Within HSE06+D3(BJ), PtTaS2Se2 [No. 6] (remark: doubtful: it includes the strain energy of another functional's geometry) is found to have a formation energy of -0.63 eV/atom.
Within r2SCAN+rVV10, YAu3B2 [P6/mmm] (remark: doubtful: it includes the strain energy of another functional's geometry) is found to have a formation energy of 0.14 eV/atom.
Ga5Al2As3Sb4 [R3m] was studied in SevenNet-0 (machine-learned potential), where its formation energy equals -0.24 eV/atom.
C12H4F4Br2O2 [No. 2] was studied in optPBE-vdW, where its formation energy equals -0.45 eV/atom.
Within GGA-PBEsol, the barium yttrium nitride BaY2N2 [No. 139] is found to have a formation energy of -1.16 eV/atom.
ordered TaTe4I0.5Cl0.5 [No. 5] was studied in rev-vdW-DF2, where its formation energy equals -0.36 eV/atom.
the Y-Ga compound YGa12 [No. 225] was studied in r²SCAN, where its formation energy equals 0.01 eV/atom.
Within GGA-PBEsol, the Ni-Ir-Cu compound NiIr2Cu21 [No. 10] is found to have a formation energy of 0.05 eV/atom.